{"compound": "monoclinic CaScAuTe3", "space_group": "P21/m, #11", "method": "PET-MAD-S 1.6 (machine-learned potential)", "bulk modulus B_0 [GPa]": 43}
{"compound": "FeCo5Ni2", "space_group": "I4/mmm", "system": "(100) surface, 5.2 Å film", "method": "PBEsol", "electron work function [eV]": 4.9}